bare W(110) surface, MoOCl4 adsorbed on a full inhibitor layer of butanethiol (bound by BuSH → C4H9S* + ½ H2; 6.1 per nm²), less one molecule per cell,, 1.48 nm² cell by r2SCAN+rVV10 (remark: not checked against measurements; the reference layer relaxed to a lower form) => energy of molecular adsorption, with negative values meaning bound -4.29 eV
β-Si3N4(0001) with 6.0 Cl and 6.0 NH per nm², (cyclopentadienyl)tris(dimethylamido)hafnium adsorbed, 1.50 nm² cell by HSE06-D3(BJ)//r2SCAN+rVV10 (remark: not checked against measurements) => energy of molecular adsorption, with negative values meaning bound -0.70 eV
amorphous HfO₂ surface bearing 6.7 OH groups per nm², tetrakis(dimethylamido)hafnium adsorbed on a full inhibitor layer of butyl(dimethylamino)dimethylsilane (bound by SiMe2(nBu)(NMe2) + H* → SiC6H15* + C2H7N; 2.5 per nm²), 1.19 nm² cell by r2SCAN+rVV10 (remark: not checked against measurements; one patch of a glass that a learned potential made) => energy of molecular adsorption, with negative values meaning bound -0.74 eV
amorphous SiO2 with 4.1 OH per nm², TiBr4 adsorbed on a full inhibitor layer of (dimethylamino)trimethylsilane (bound by SiMe3(NMe2) + H* → SiC3H9* + C2H7N; 2.8 per nm²), less one molecule per cell,, 1.45 nm² cell by optB88-vdW//r2SCAN+rVV10 (remark: not checked against measurements; one patch of a glass that a learned potential made; the slab has a lower form) => energy of molecular adsorption, with negative values meaning bound -0.70 eV
NH-functionalized TiN(111) with all sites of the next N plane taken by NH, tetrakis(ethylmethylamido)hafnium adsorbed, 1.47 nm² cell by optB88-vdW//r2SCAN+rVV10 (remark: not checked against measurements) => energy of molecular adsorption, with negative values meaning bound -1.18 eV
bare Mo(110), MoCl5 adsorbed on a full inhibitor layer of (dimethylamino)dimethyl(octyl)silane (bound by SiMe2(nOct)(NMe2) → SiC12H28N* + ½ H2; 2.6 per nm²), 1.54 nm² cell by optB88-vdW//r2SCAN+rVV10 (remark: not checked against measurements; the adsorbed precursor is ionized, so this holds only at about one per cell) => energy of molecular adsorption, with negative values meaning bound -2.34 eV
bare Cu(111), tricarbonyl(trimethylenemethane)ruthenium adsorbed on a full inhibitor layer of 1,3-diisopropylimidazol-2-ylidene (bound by IiPr → IiPr*; 1.3 per nm²), less one molecule per cell,, 1.48 nm² cell by rev-vdW-DF2//r2SCAN+rVV10 (remark: not checked against measurements) => energy of molecular adsorption, with negative values meaning bound -0.50 eV
bare Ru(0001) surface, H2 adsorbed on a full inhibitor layer of diethyl sulfide (bound by Et2S → C2H5S* + C2H5*; 2.5 per nm²), 1.57 nm² cell by RPBE//r2SCAN+rVV10 (remark: r2SCAN+rVV10 missed its lab check on layers' densities and losses; a bond of the adsorbed molecule is much longer than in the gas; the reference surface relaxed to a lower form) => energy of molecular adsorption, with negative values meaning bound 0.01 eV
Ge(100)-2×1:H, with a single H on every dimer atom, (tert-butyl)phosphine adsorbed, 1.28 nm² cell by HSE06-D3(BJ)//r2SCAN+rVV10 (remark: not checked against measurements) => energy of molecular adsorption, with negative values meaning bound -0.48 eV
amorphous WO3 with 4.1 OH per nm² (a model of tungsten's native oxide), H2O adsorbed on a full inhibitor layer of butylphosphonic acid (bound by BuPO3H2 + OH* → PC4H10O3* + H2O; 1.4 per nm²), 1.46 nm² cell by ωB97M-V//r2SCAN+rVV10 (remark: r2SCAN+rVV10 missed its lab check on layers' densities and losses; one patch of a glass that a learned potential made) => energy of molecular adsorption, with negative values meaning bound -0.56 eV
AlN(0001), with NH2 on three in four of the top Al atoms and NH3 on the rest, carrying the product of N-H* + MoOF4 → N-MoOF3* + HF, H2 adsorbed, 1.00 nm² cell by rev-vdW-DF2//r2SCAN+rVV10 (remark: not checked against measurements; the polar slab has an unscreened field; the precursor's own reaction is doubtful; the reference surface relaxed to a lower form) => energy of molecular adsorption, with negative values meaning bound -0.05 eV
disordered RuO₂ on Ru(0001) with an OH density of 3.8 nm⁻² (ruthenium native-oxide model), tricarbonyl(trimethylenemethane)ruthenium adsorbed on a full inhibitor layer of 3-hexyne (bound by hexyne → C6H10*; 0.6 per nm²), 1.57 nm² cell by r2SCAN+rVV10 (remark: not checked against measurements; one patch of a glass that a learned potential made) => energy of molecular adsorption, with negative values meaning bound -1.01 eV
wurtzite CoO(0001) with 5.7 bridging OH per nm² (a model of native cobalt oxide), MoCl5 adsorbed on a full inhibitor layer of 3-hexyne (bound by hexyne + H* → C6H11*; 2.8 per nm²), 1.40 nm² cell by HSE06-D3(BJ)//r2SCAN+rVV10 (remark: not checked against measurements; its electronic state is in doubt; the adsorbed precursor is ionized, so this holds only at about one per cell) => energy of molecular adsorption, with negative values meaning bound -0.60 eV
bare cubic TaN(100), distorted, trichloro(cyclopentadienyl)hafnium adsorbed, 1.54 nm² cell by RPBE//r2SCAN+rVV10 (remark: not checked against measurements; a structure isn't fully relaxed; its electronic state is in doubt; the ideal slab's distortion is peculiar to this cell) => energy of molecular adsorption, with negative values meaning bound -1.17 eV
H-terminated 4H-SiC(0001) (one H per surface Si atom), (cyclopentadienyl)tris(dimethylamido)hafnium adsorbed, 0.98 nm² cell by rev-vdW-DF2//r2SCAN+rVV10 (remark: not checked against measurements; on the hexagonally stacked one of this polytype's two terraces) => energy of molecular adsorption, with negative values meaning bound -0.58 eV
bare Pt(111) surface, tricarbonyl(trimethylenemethane)ruthenium adsorbed on a full inhibitor layer of 3-hexyne (bound by hexyne → C6H9* + ½ H2; 3.0 per nm²), less one molecule per cell,, 1.67 nm² cell by optB88-vdW//r2SCAN+rVV10 (remark: not checked against measurements; it binds more strongly between the inhibitors) => energy of molecular adsorption, with negative values meaning bound -0.15 eV
silicon (100)-(2×1) surface in which every dimer carries one NH₂ group and one hydrogen atom (NH₂ always on the same side of the row), tricarbonyl(2,3-dimethylbutadiene)ruthenium adsorbed, 1.18 nm² cell by r2SCAN+rVV10 (remark: not checked against measurements) => energy of molecular adsorption, with negative values meaning bound -0.62 eV
amorphous MoO3 with 4.1 OH per nm² (a model of molybdenum's native oxide), bis(ethylcyclopentadienyl)ruthenium adsorbed on a full inhibitor layer of aniline (bound by aniline + OH* → C6H6N* + H2O; 2.7 per nm²), less one molecule per cell,, 1.46 nm² cell by rev-vdW-DF2//r2SCAN+rVV10 (remark: not checked against measurements; one patch of a glass that a learned potential made) => energy of molecular adsorption, with negative values meaning bound -0.84 eV
amorphous Al₂O₃ surface bearing 7.2 OH groups per nm², MoO2Cl2 adsorbed on a full inhibitor layer of (dimethylamino)dimethyl(octyl)silane (bound by SiMe2(nOct)(NMe2) + H* → SiC10H23* + C2H7N; 2.7 per nm²), less one molecule per cell,, 1.11 nm² cell by rev-vdW-DF2//r2SCAN+rVV10 (remark: not checked against measurements; it binds more strongly between the inhibitors; one patch of a glass that a learned potential made; the slab has a lower form) => energy of molecular adsorption, with negative values meaning bound -0.45 eV
bare Rh(111) surface, MoOCl4 adsorbed, 0.99 nm² cell by r2SCAN+rVV10 (remark: a lower, reacted state exists; r2SCAN+rVV10's magnetism here may be an artefact) => energy of molecular adsorption, with negative values meaning bound -4.07 eV